Compound  Space group  Method  Remark  Formation energy referenced to the R3 phases of Bi₂MnFeO₆ and Sb₂MnFeO₆ [meV atom⁻¹]
BiSbMnFeO₆  R3  PET-OMat-S (machine-learned potential)  doubtful: the cell and its end members may not have kept one structure  3.329